Simulation summary

formula & symmetry & case & theory & remark & result \\
\hline
TiSiC2 & P3m1 & +2.4% biaxial strain in the (0001) plane & DFT (PBE) & - & hole mass (harmonic mean over directions) 0.382 m_e; energy relative to the unstrained cell 12.18 meV/atom; mean in-plane stress, positive in tension 6.754 GPa \\
LuAg$_{2}$GaO$_{4}$ & No. 1 & - & r2SCAN meta-GGA & - & hole mass (harmonic mean over directions) 1.918 m_e \\
titanium orthosilicate (TiSiO$_{4}$) & No. 12 & uniaxial strain ε = +1.5% along [010] & r2SCAN meta-GGA & - & hole mass (harmonic mean over directions) 1.925 m_e; energy relative to the unstrained cell 2.064 meV/atom; uniaxial stress, positive in tension 4.715 GPa \\
InAlO$_{3}$ & No. 155 & - & DFT (PBE) & doubtful & hole mass (harmonic mean over directions) 1.763 m_e \\
Zr$_{3}$Cl$_{4}$F$_{2}$ & - & freestanding sheet, in-plane uniaxial ε = -1.5%, ⊥ shortest lattice translation & DFT (PBEsol) & - & hole mass (harmonic mean over directions) 0.499 m_e; energy relative to the unstrained cell 2.229 meV/atom; uniaxial stress, positive in tension -1.439 N/m \\
CdMgZn$_{2}$Se$_{4}$ & No. 111 & under biaxial strain of +2.4% in the (110) plane, other dimensions fixed & DFT (PBEsol) & - & hole mass (harmonic mean over directions) 0.237 m_e \\
GaBO$_{2}$S & No. 46 & - & DFT (PBE) & - & hole mass (harmonic mean over directions) 3.428 m_e \\
K$_{2}$S$_{2}$O$_{4}$ClF & No. 6 & uniaxial strain ε = -2% along [100] & r2SCAN meta-GGA & doubtful & hole mass (harmonic mean over directions) 0.567 m_e \\
tetragonal rutile tin dioxide & - & - & LAK & - & hole mass (harmonic mean over directions) 1.461 m_e \\
K3Cl2I & P-6m2 & at 8 GPa & WC & - & hole mass (harmonic mean over directions) 0.675 m_e \\
Ba$_{2}$SrTi$_{3}$O$_{9}$ & No. 38 & - & WC & doubtful & hole mass (harmonic mean over directions) 1.219 m_e \\
potassium tetrafluoromanganate(II) (K$_{2}$MnF$_{4}$) & No. 139 & - & r2SCAN+rVV10 & doubtful & hole mass (harmonic mean over directions) 7.854 m_e \\
tetragonal strontium stannate & No. 140 & - & r2SCAN meta-GGA & doubtful & hole mass (harmonic mean over directions) 1.931 m_e \\
CdZnS$_{2}$ & No. 8 & uniaxial strain ε = +0.5% along [001] & DFT-LDA & - & hole mass (harmonic mean over directions) 0.329 m_e; energy relative to the unstrained cell 0.124 meV/atom; uniaxial stress, positive in tension 0.371 GPa \\
CdInGaO4 & R3m & on the lattice of CdInAlO4 & DFT (PBEsol) & doubtful & hole mass (harmonic mean over directions) 1.050 m_e \\
lanthanum scandate (LaScO$_{3}$) & No. 156 & at a pressure of 4.5 GPa & r2SCAN meta-GGA & doubtful & hole mass (harmonic mean over directions) 2.094 m_e \\
brannerite-type cadmium metavanadate & No. 12 & +2% (010) biaxial strain & r2SCAN+rVV10 & - & hole mass (harmonic mean over directions) 1.222 m_e \\
K$_{4}$GaTaCl$_{12}$ & No. 166 & - & DFT (PBEsol) & - & hole mass (harmonic mean over directions) 2.118 m_e \\
cubic double perovskite strontium gallium tantalate & - & - & DFT (PBE) & doubtful & hole mass (harmonic mean over directions) 1.203 m_e \\
tantalum pentoxide (Ta$_{2}$O$_{5}$) & No. 65 & under biaxial strain of +4.5% in the (001) plane, other dimensions fixed & DFT (PBE) & - & hole mass (harmonic mean over directions) 2.452 m_e; energy relative to the unstrained cell 85.10 meV/atom; mean in-plane stress, positive in tension 19.30 GPa \\
Sr$_{2}$TiSnO$_{6}$ & No. 83 & -1.5% (110) biaxial strain & rev-vdW-DF2 & - & hole mass (harmonic mean over directions) 1.134 m_e \\
AlInGa₂S₆ & R3, rhombohedral & uniaxial [112̄0] strain of -1.5% & DFT-LDA & doubtful & hole mass (harmonic mean over directions) 0.567 m_e \\
Ge$_{2}$As$_{2}$Te$_{5}$ & No. 164 & -0.8% (0001) biaxial strain & rSCAN & doubtful: the gap is so narrow that the bands may be inverted & hole mass (harmonic mean over directions) 0.069 m_e \\
SnGeS$_{2}$ & No. 8 & - & rSCAN & doubtful: it relaxed to a cell whose proportions differ from the given one's by over 8% & hole mass (harmonic mean over directions) 0.179 m_e \\